First-principles data

At the r²SCAN+rVV10 level, a TiGeO4(100) slab (Cmmm) shows a specific surface energy of 1.05 J/m^2.
According to r2SCAN, L12 Co3Pt has a shear modulus of 100 GPa and a modulus of elasticity in tension of 259 GPa.
According to r2SCAN, the (2-1-12) surface plane of Zr6N (zirconium nitride) (P-31m) has a specific surface energy of 1.93 J/m^2.
According to r2SCAN, Ca7GaTa32O88 (calcium gallium tantalum oxide) (P1) (remark: the magnetic order is undecided) has a net spin moment of 0.01 μ_B/atom.
According to r2SCAN, Eu2RuH6 (Fm-3m) has a net spin moment of 1.56 μ_B/atom.
At the r2SCAN level, the (103) surface plane of ZrMoN2 (zirconium molybdenum nitride) (Pnma) shows a WF of 3.80 eV.
According to r2SCAN, the (210) surface of YRhGa (Pnma) has a specific surface energy of 1.26 J/m^2.
At the r2SCAN level, SrLaCuSe3 (strontium lanthanum copper selenide) (Pnma) shows a calculated energy gap of 0.63 eV.